the reaction MoO(C6H6)* → Mo(C6H6)* + O* on Mo(110)
functional: harmonic transition-state theory on r2SCAN+rVV10//rev-vdW-DF2
remark: the same calculation in rev-vdW-DF2 missed its lab check on barriers; the saddle has no imaginary mode on a rigid slab; the barrier may be too low, as DFT didn't follow the whole path
log10(kf/s⁻¹) at 200 °C: 3.3
log10(kf/s⁻¹) at 300 °C: 5.0
log10(kf/s⁻¹) at 400 °C: 6.2
lg(k_rev/s⁻¹) at 300 °C, site-normalised, unit coverages: 3.7

the reaction cyclo[C(CH2CH3)(O)CHCHCHCH]* → cyclo[C(CH2CH3)(O)CCHCHCH]* + H* on Ru(10-15)
functional: harmonic transition-state theory on optB88-vdW//rev-vdW-DF2
remark: the same calculation in rev-vdW-DF2 missed its lab check on barriers
log10(kf/s⁻¹) at 200 °C: 7.7
log10(kf/s⁻¹) at 300 °C: 8.6
log10(kf/s⁻¹) at 400 °C: 9.3
lg(k_rev/s⁻¹) at 300 °C, site-normalised, unit coverages: 7.0